| formula | system | method | remark | chemical shift ΔEb of the bromine 3d5/2 binding energy relative to bromine bonded to silicon in SiBr4 vapour [eV] |
|---|---|---|---|---|
| amorphous HfO2 with 6.7 OH per nm² | Br atom (bonded to Si; accepting an H bond from O; one of 3 alike) of intact adsorbed SiBr4, coverage 0.84 per nm² | HSE06 ΔSCF on r2SCAN+rVV10 geometries | not checked against measurements; one small patch, and a learned potential made the glass; at best metastable, as a reacted form is lower | -3.53 |